Computed values

Formula; Space group; Case; Functional; Result
Ge₂Pb₂Si; Cm; -; r²SCAN; "crystallographic density Dx 6.789 g/cm³; mean NN distance 2.541 angstrom; a 22.67 angstrom; length of lattice vector b 4.227 angstrom; unit-cell parameter c 6.224 angstrom; lattice angle β of the conventional cell 105.4 °"
CsRbO2; C2; C2 order with 62% unlike pairs; HSE; "crystallographic density Dx 4.230 g/cm³; mean NN distance 2.182 angstrom; a 15.64 angstrom; length of lattice vector b 7.568 angstrom; unit-cell parameter c 7.356 angstrom; lattice angle β of the conventional cell 115.4 °"
Co₄NiRu; C2/m; -; GGA-PBEsol; "crystallographic density Dx 9.335 g/cm³; mean NN distance 2.417 angstrom; a 7.939 angstrom; length of lattice vector b 4.535 angstrom; unit-cell parameter c 4.731 angstrom; lattice angle β of the conventional cell 124.3 °"
BeCd₅Se₆; P3m1; -; HSE; "crystallographic density Dx 5.335 g/cm³; mean NN distance 2.554 angstrom; a 4.228 angstrom; unit-cell parameter c 21.01 angstrom; average distance from the Se site to its first coordination shell 2.601 angstrom"
Co₂Rh₃Ru; P3m1; -; r²SCAN; "crystallographic density Dx 11.25 g/cm³; mean NN distance 2.574 angstrom; a 2.652 angstrom; unit-cell parameter c 12.79 angstrom; ⟨d⟩ from the Rh site to its 12 NNs 2.668 angstrom"
ordered Ba₀.₂₅Ca₀.₇₅MgBiH; I4mm; -; r²SCAN; "crystallographic density Dx 5.337 g/cm³; mean NN distance 2.670 angstrom; a 6.379 angstrom; unit-cell parameter c 18.27 angstrom; ⟨d⟩ from the Bi site to its 4 NNs 2.924 angstrom"
B₂Co₃Ga₂; Cmmm; -; GGA-PBEsol; "crystallographic density Dx 8.296 g/cm³; mean NN distance 2.109 angstrom; a 2.946 angstrom; length of lattice vector b 16.83 angstrom; unit-cell parameter c 2.727 angstrom; ⟨d⟩ from the Ga site to its 14 NNs 2.629 angstrom"
Co₃Ir; P3m1; -; GGA-PBEsol; "crystallographic density Dx 13.21 g/cm³; mean NN distance 2.470 angstrom; a 2.584 angstrom; unit-cell parameter c 24.08 angstrom; ⟨d⟩ from the Co site to its 12 NNs 2.530 angstrom"
Ga₃SSbTe₅; R3m; -; r2SCAN+D3(BJ); "crystallographic density Dx 6.242 g/cm³; mean NN distance 2.762 angstrom; a 3.977 angstrom; unit-cell parameter c 58.33 angstrom"
Fe₂P₂U; P4/nmm; -; GGA-PBEsol; "crystallographic density Dx 10.40 g/cm³; mean NN distance 2.348 angstrom; a 3.863 angstrom; average distance from the Fe site to its first coordination shell 2.224 angstrom"
Ag₄CuPd₅; P4/mmm; -; r²SCAN; "crystallographic density Dx 10.99 g/cm³; mean NN distance 2.754 angstrom; a 2.820 angstrom; unit-cell parameter c 19.51 angstrom; average distance from the Ag site to its first coordination shell 2.924 angstrom"
RuScW; Imma; -; GGA-PBEsol; "crystallographic density Dx 10.79 g/cm³; a 5.214 angstrom; length of lattice vector b 5.492 angstrom; ⟨d⟩ from the Ru site to its 12 NNs 2.844 angstrom"